First-principles data

Formula; System; Theory; Remark; Solution energy (taking up hexagonal La2O3 and H2O and giving off monoclinic HfO2) [eV per La]; Change on doping in the vacuum-level step (face with the higher vacuum level before doping minus face with the lower vacuum level before doping) [eV]
unsupported 6-cation-layer (010) slab cleaved from ferroelectric o-HfO₂ (Pca21); polar axis c, 2×1 cell, bare, doped with 1 La for Hf and 1 interstitial H per 53 Å² cell, dopants in the second cation layer at the face with the higher vacuum level before doping; PBEsol on r²SCAN+rVV10 geometries; not checked against measurements; -0.935; -0.02